Compound; Case; Method; Remark; Result
2-atom Re cluster on the bare, p(2×2)-reconstructed Si(100) surface with buckled dimers; lowest-energy motif found, surface reactions not excluded; r2SCAN+rVV10; "an atom lies within the surface; the lowest form lies wholly beneath the top layer; it reacts with the surface, and a lower structure may well be missing"; "shortest Re-Re internuclear distance in the cluster 3.14 Å; min. distance to a surface silicon atom 2.37 Å; Hirshfeld-partitioned net spin moment on the supported cluster 0.5 μB; cluster/support interaction energy with the isolated cluster kept at its adsorbed geometry (positive for attraction) 12.74 eV"
a 3-atom Re cluster on monolayer 1T-PtSe2; lowest heaped or upright form; r2SCAN+rVV10; -; "shortest Re-Re internuclear distance in the cluster 2.27 Å; min. distance to a surface selenium atom 2.37 Å; net Bader charge of the cluster 0.90 e; Hirshfeld-partitioned net spin moment on the supported cluster 0.7 μB; cluster/support interaction energy with the isolated cluster kept at its adsorbed geometry (positive for attraction) 5.40 eV"
Re_2 on clean rutile TiO2(110); energetically preferred 3D or upright adsorption geometry; r2SCAN+rVV10; "the heaped form may be barely stable, or a saddle; depends on the slab's thickness"; "shortest Re-Re internuclear distance in the cluster 2.14 Å; min. distance to a surface oxygen atom 2.06 Å; net Bader charge of the cluster 0.99 e; Hirshfeld-partitioned net spin moment on the supported cluster 1.2 μB; cluster/support interaction energy with the isolated cluster kept at its adsorbed geometry (positive for attraction) 3.96 eV"
Re_6 cluster on clean Si-Co-Si-trilayer-terminated CoSi2(111); energetically preferred 3D or upright adsorption geometry; r2SCAN+rVV10; -; "shortest Re-Re internuclear distance in the cluster 2.33 Å; min. distance to a surface silicon atom 2.37 Å; net Bader charge of the cluster -0.84 e; Hirshfeld-partitioned net spin moment on the supported cluster 1.1 μB; cluster/support interaction energy with the isolated cluster kept at its adsorbed geometry (positive for attraction) 20.84 eV"